Simulation summary

[r²SCAN] NbAu2 (#63), lithium atom occupying a gold lattice site (Li_{Au}), 1 in every 24 substituted: mean density of states in a window of roughly ±0.4 eV centred on EF = 0.554 states/eV per atom